| formula | symmetry | system | functional | remark | static dielectric constant | measured |
|---|---|---|---|---|---|---|
| willemite-II trisilicon tetranitride | - | ε_biax = +1% in the (001) plane | DFT-PBEsol | - | 9.5 | unstrained Si3N4 (amorphous): static permittivity 7 (low-frequency) |
| Na₃Cl₂I | P3̄m1, #164 | ε_biax = +1.6% in the (0001) plane | DFT-PBE | - | 8.0 | - |
| HfSn3O8 | Pmmm | - | DFT-PBEsol | - | 14.6 | - |
| LiNaO | P4/nmm, #129 | -2.4% biaxial strain in (001), no Poisson relaxation | DFT-PBEsol | - | 8.4 | - |
| ordered Sc₀.₅In₀.₅N | R3̄m, #166 | -4.5% [0001] uniaxial strain, lateral dimensions fixed | DFT-PBEsol | - | 35.4 | - |
| Ta2O5 | Pmmn | - | DFT-PBE | - | 47.3 | Ta2O5 (phase not stated): static permittivity 25 (bulk material) |
| Mg₂SiGeO₆ | R3, #146 | ε_biax = +0.5% in the (0001) plane | DFT (LDA) | - | 9.8 | - |
| InGaAl₂N₄ | I4̄, #82 | pressurized to 7.5 GPa | DFT-PBEsol | - | 9.6 | - |
| ZrO2 | P42/nmc | -1.5% biaxial strain in the (001) plane | DFT-PBE | - | 53.6 | unstrained ZrO2 (tetragonal, P42/nmc): static permittivity 26 (ceramic, 298 K, at 100 kHz) |
| spinel MgRh₂O₄ | Fd3̄m, #227 | - | DFT-PBE | doubtful | 10.8 | - |
| Al₆P₅As | P4̄m2, #115 | - | DFT-PBEsol | - | 10.7 | - |
| NaNF6 | Fm-3m | - | DFT-PBEsol | doubtful | 7.8 | - |